At the PBEsol on HSE06 geometries level, the (Vac_Si–P_Si) defect complex in 4H-silicon carbide (space group P63mc, #186) (4H polytype, charge 0, spin 3/2, on the hexagonal site of Si and the quasi-cubic site of Si, about Cs symmetry, nucleus: C with 3 Si at 1.84 Å, 3.38 Å from the atom with the most spin, mean of 2 alike) shows a ¹³C isotropic hyperfine parameter a_iso of 34.5 MHz, a dipolar part of the ¹³C hyperfine interaction, (A∥ − A_iso)/2 of 16.5 MHz and a net spin within the atom's Voronoi cell of 0.579 electrons.